First-principles data

crystal  symmetry  system  functional  theoretical VBM–CBM gap [eV]  experiment
Ti3PbO7  Cm  -  HSE  3.31  -
Al4Os8Ge3Si6  C2/c  -  HSE  1.07  -
tellurium pentoxide  P2_1  -  HSE06+D3  3.40  -
alpha-AgSbS2  C2/c  -  DD-RSH-CAM with spin-orbit coupling  2.09  band gap 1.7 eV (miargyrite)
ZnHgS2  I-42d  -  HSE06+D3  1.72  -
HfB2O5  I4/mcm  -  r²SCAN  5.22  -
ScAgSe2  Fd-3m  -  r²SCAN  1.32  -
langbeinite-type Tl2Mg2S3O12  -  start: r²SCAN  GW (G₀W₀@r2SCAN)  7.97  -
AlAgGeTe4  I-4  -  HSE06+D3  0.73  -
Zn3TeS2  Cc  -  HSE  2.58  -
Pt2CuO3  Cccm  -  HSE  2.16  -
TaLiK2Se2S2  Fmm2  -  DD-r2SCANH with spin-orbit coupling  3.59  -
GaInGeAs2  Imm2  -  r2SCAN+rVV10  0.27  -
GeSi  P6_3mc  -  DD-r2SCANH with spin-orbit coupling  1.00  Si0.5Ge0.5 (alloy, amorphous): optical gap 1.45 eV (film, hydrogenated a-Si,Ge:H, about 50 at.% Ge, glow discharge, Tauc plot)
IrOs2Re4  Cmcm  -  r2SCANh  0.00  -
CdHfP2  P3m1  -  r2SCANh  0.24  -